Computed values

Calculations on Ag3TlS2 (P-3m1, no. 164) with HSEsol yield a computed VBM–CBM gap of 1.71 eV. Calculations on Pb3Zr5Te (P63/mcm, no. 193) with DFT (r2SCAN) yield a H2 uptake by weight in the first reaction step of 0.04 %. Calculations on BaAl2As2 (P63/mmc) with r2SCAN+rVV10 yield an average volume per atom of 26.1 Å3/atom. With r2SCAN+rVV10, we obtain for TlSbF6 (R-3, no. 148) a magnetization M of 0.00 μ_B/atom. Calculations on Co3BO6 (P21, no. 4) with r2SCAN+U yield a mass density of 5.46 g/cm³ and an E_compound − E_competing phases of 42 meV per atom. With DFT (PBE), we obtain for OsTaY (P4/nmm, no. 129) a mass density of 11.40 g/cm³, a cohesive energy (E_coh) of 7.14 eV per atom and a DOS at the Fermi level of 1.22 per eV per atom. Calculations on Be2SO4F2 (C2, no. 5) with hybrid DFT (HSE06) yield a computed VBM–CBM gap of 9.17 eV. Calculations on MgFe2O4 (Imma) with r2SCAN+rVV10 yield a magnetization M of 0.00 μ_B/atom. In experiments on MgFe2O4 (spinel, Fd-3m), the saturation moment per atom is 0.157 μB. Calculations on CaSi2CN2 (Cc) with DFT (r2SCAN) yield a G of 115 GPa and a Young's modulus of elasticity of 288 GPa. Calculations on Li2SrAs2 (P21/m) with r2SCAN+rVV10 yield a mass density of 4.08 g/cm³, an E_compound − E_competing phases of 50 meV per atom, a cohesive energy (E_coh) of 3.21 eV per atom and a DOS at the Fermi level of 0.23 per eV per atom. Calculations on Zn2Ru2Er5 (I4/mmm, no. 139) with DFT (r2SCAN) yield a mass density of 10.11 g/cm³, an E_compound − E_competing phases of 49 meV per atom and a DOS at the Fermi level of 0.70 per eV per atom. Calculations on PtBi2O2Se2 (Immm, no. 71) with HSE06+D3 yield an E_f of -0.79 eV per atom. With r2SCAN+rVV10, we obtain for PbS (I41/amd, no. 141) a magnetization M of 0.00 μ_B/atom. With DFT (r2SCAN), we obtain for Li3BN2 (P-3m1, no. 164) a mass density of 1.38 g/cm³ and a cohesive energy (E_coh) of 4.22 eV per atom. Experimentally, Li3BN2 (α, tetragonal, P42212) has a density of 1.75 g/cm³ (experimental density). With DFT (r2SCAN), we obtain for Ca5Te3O14 (Cmce, no. 64) a mass density of 4.71 g/cm³, an E_compound − E_competing phases of -7 meV per atom and a cohesive energy (E_coh) of 4.86 eV per atom. Calculations on GaTa4C3 (P63/mmc, no. 194) (non-spin-polarized) with DFT (r2SCAN) yield an average volume per atom of 12.7 Å3/atom. Calculations on VCrFeO7 (P-1, no. 2) with r2SCAN+U yield a magnetization M of 0.00 μ_B/atom. Calculations on Na2S2O6 (P321, no. 150) with hybrid DFT (HSE06) yield a computed direct band gap of 7.06 eV. With r2SCAN with spin-orbit coupling, we obtain for InLiCs (I-42m, no. 121) an electronic band gap E_g at the r²SCAN+SOC level of 0.69 eV. With r2SCAN+U, we obtain for MnSrGe2O6 (C2/c, no. 15) a mass density of 4.87 g/cm³ and an E_compound − E_competing phases of -19 meV per atom. With r2SCAN+U, we obtain for Be2CoO3 (Cmc21) an E_f of -2.42 eV per atom. Calculations on CoAg2F5 (C2/c, no. 15) with DFT (r2SCAN) yield a maximum local magnetic moment of 2.99 μB, a μ_0M of 0.00 T and a ferromagnetic stabilization energy relative to the lowest competing magnetic order of -53 meV per magnetic atom. Calculations on spinel WNa2O4 with DFT (PBE) yield an E_f of -2.17 eV per atom. Experiment gives it a formation enthalpy of -1541.8 kJ/mol (cubic, 298 K). With DFT (PBE), we obtain for BiLi7S2 (I41md, no. 109) an E_f of -0.98 eV per atom. Calculations on LaAsSe (Pnma, no. 62) with DFT (PBE) yield an E_f of -1.55 eV per atom. Calculations on Cs3Sn2Br7 (I4/mmm) with DFT (r2SCAN) yield a computed VBM–CBM gap of 1.13 eV. With DFT (PBE), we obtain for cubic PrH2 (remark: 4f moments left out) a magnetization M of 0.00 μ_B/atom. Calculations on CaKF3 (R3c, no. 161) with PBE0 yield a computed direct band gap of 9.49 eV, a mass density of 2.65 g/cm³ and an E_compound − E_competing phases of 5 meV per atom. In experiments on CaKF3 (Pnma), the band gap is 10.86 eV and the density is 2.67 g/cm³ (single crystal, laser host, lightly Yb-doped). Calculations on MnVO3 (Cc) with r2SCAN+U yield a maximum local magnetic moment of 4.06 μB, a μ_0M of 0.00 T and a ferromagnetic stabilization energy relative to the lowest competing magnetic order of -7 meV per magnetic atom. Calculations on FeRbOF2 (Ima2, no. 46) with r2SCAN+U yield an E_f of -2.43 eV per atom. With hybrid DFT (HSE06), we obtain for VSi2O6 (P-1, no. 2) a computed direct band gap of 3.46 eV. With hybrid DFT (HSE06), we obtain for Ba2K2OTe2 (I4/mmm, no. 139) an average volume per atom of 34.1 Å3/atom.